Computed values

ordered Ba0.5Sr1.5CoPdN (Fmmm), (010) biaxial strain, ε = -0.5% by GGA-PBEsol → cell volume per atom 20.0 Å^3/atom
CuCrO2 (Cmcm), +3% uniaxial strain along [100], other dimensions held by optPBE-vdW → net magnetic moment μ 0.00 μB per atom
Na2MoO2S2 (C2/c) by HSE12s → Debye temperature from elastic constants 233.5 K
Ir2CoNi (C2/m), +1.5% uniaxial strain along [100] by r²SCAN → calculated energy band gap 0.00 eV
BaCd2O3 (Immm) by AM05 → softest optical mode frequency at q = 0 (negative if unstable) -173.2 cm⁻¹
ordered ZnSi0.5Ge0.5Sb2 (I-4) by LDA → calculated energy band gap 0.00 eV
CaF2 (calcium fluoride) (Fm-3m) by r2SCAN+D4 → calculated smallest direct gap 8.329 eV [experiment: smallest direct gap = 11.7 eV (fluorite, single crystal, Γ15-Γ1 interband transition, above exciton peak, reflection spectra)]
MnRh2Al3 (P4/mmm), +3% biaxial strain in the (110) plane by MACE-MPA-0 (machine-learned potential) → cell volume per atom 13.9 Å^3/atom
ordered Ba0.5Sr0.5FeC3 (Fm-3m), fixed BaSrFe2O6 cell by HSE (remark: doubtful; without LO-TO splitting) → highest Γ-point phonon frequency 574 cm⁻¹
Co7Ag (Fm-3m) by PBEsol+DMFT → largest persistent d-electron local moment in the paramagnet 1.067 μB, max. d-shell μ_inst 1.707 μB, ratio of the quasiparticle effective mass to the band mass 3.151
PdSi2 (Fm-3m) by MVS → DOS near EF (about ±0.2 eV) 0.268 states/eV per atom, ⟨vF⟩ 8.040 10⁵ m/s
ordered CaCd0.5Zn0.5Se2 (R3m) by GGA-PBEsol → effective mass of electrons 0.14 m_e
Ga2AlAs3 (C222) by GGA-PBEsol → cell volume per atom 22.7 Å^3/atom
Cr2MoRh9 (P-3m1) by HISS (remark: doubtful) → cell volume per atom 13.6 Å^3/atom
WMoRu3Ag3 (Amm2) by r²SCAN → crystallographic density Dx 12.22 g cm⁻³, mean NN distance 2.609 angstrom, lattice parameter along the a axis 4.467 angstrom, lattice constant b 5.583 angstrom, c-axis length 9.883 angstrom, ⟨dNN⟩ (Ag site, 12-fold coordination) 2.817 angstrom
SnSiC (P-3m1), -1.5% strain applied along the [1-100] axis by HSE (remark: without LO-TO splitting) → highest Γ-point phonon frequency 890 cm⁻¹
ordered In0.2Al0.8As0.4Sb0.6 (Cm), +2% strain applied along the [010] axis by PET-OMAD-S+D3(BJ) (machine-learned potential) → cell volume per atom 26.7 Å^3/atom
Sr2AuAs (R-3m) by PET-MAD-S 1.6 (machine-learned potential) → softest optical mode frequency at q = 0 (negative if unstable) 52.76 cm⁻¹
Cd2Fe3Si (R-3m), +2.4% biaxial strain in the (0001) plane, other dimensions held by PBEsol+DMFT → largest persistent d-electron local moment in the paramagnet 2.032 μB, max. d-shell μ_inst 2.409 μB
CrTiSiC3 (P3m1) by HSE → arithmetic mean of the Voigt and Reuss shear moduli 41.09 GPa, E_VRH 115.0 GPa, single-crystal elastic constant C11 338.4 GPa, single-crystal elastic constant C12 125.2 GPa, single-crystal elastic constant C13 106.5 GPa, single-crystal elastic constant C33 350.9 GPa
CaTl2I4 (C2/m) by SevenNet-l3i5 (machine-learned potential) → cell volume per atom 43.3 Å^3/atom
MgCdSi2SbP3 (P1) by HSE → calculated energy band gap 1.66 eV
LiTiNO (Pmmn) by LDA → calculated smallest direct gap 1.038 eV
Sb2OSe2 (C2/m) by rVV10 → K0 29 GPa
ordered Ge0.125Si0.875C (P-4m2) by GGA-PBEsol → K0 217 GPa
ZrCdNAs (R-3m) by PET-OMat-S (machine-learned potential) → K0 85 GPa
Cd4Zn2SeS3Te2 (C2) by HSE → formation energy from the elements -0.71 eV atom⁻¹
ScRhPd2 (P4/mmm) by SevenNet-0 (machine-learned potential) → softest optical mode frequency at q = 0 (negative if unstable) 90.44 cm⁻¹
HgZnCd2Te4 (Pmm2) by PET-OMAD-S (machine-learned potential) → vt (polycrystal) 1.526 km s⁻¹, Debye temperature from elastic constants 159.6 K
Y2SiGeO7 (P21/m) by GGA-PBEsol → static k value 10.2
ordered Hg0.25Zn0.75Se0.5Te0.5 (R3m), +2% axial strain along [1-100] at fixed cross-section by PBEsol+D3 → strain energy Es 2.555 meV/atom, stress along the uniaxial loading direction (positive for tension) 1.527 GPa
Ag2TeI4 (I4/m), (100) biaxial strain, ε = +0.8% by r²SCAN → softest optical mode frequency at q = 0 (negative if unstable) 31.97 cm⁻¹